First-principles data

| formula | space group | system | theory | result |
|---|---|---|---|---|
| Cr2Pt9Cu | P4/mmm, #123 | - | DFT-PBEsol | volume 14 Å³ per atom |
| In2B2NAs3 | Amm2, #38 | - | vdW-DF3-opt1 | volume 18 Å³ per atom |
| Mg4Sb2N | I4/mmm, #139 | - | LAK | volume 20 Å³ per atom |
| K2NiPbO4 | P2/m, #10 | spins alternating (001) planes | DFT-PBEsol | largest single-site spin moment (m_max) 1.546 Bohr magnetons; relative energy E_rel (FM-initialized state taken as zero) -1.26 meV per Ni atom |